6H-perovskite NaBa<sub>3</sub>Ru<sub>2</sub>O<sub>9</sub> by DFT-PBE (remark: not the ground state) -> magnetic moment 0.33 μB per atom
Mg<sub>3</sub>CdS<sub>4</sub> [#215], (111)-plane biaxial strain: -1.5% by GLLB-SC -> electron effective mass 0.28 electron masses